Computed values

Q: What does r2SCAN+rVV10 give for the reaction Si3H8(g) → Si2H5* + SiH3* (dissociative adsorption) at two neighbouring top atoms (bare Si and bare Si) on otherwise H-covered Si(111) (1.15 nm² cell)?
A: The smaller of the two new Si–Si bond distances in the product structure is 2.34 angstrom and the d_Si–Si in the final state (FS), longer of two bonds formed is 2.36 angstrom.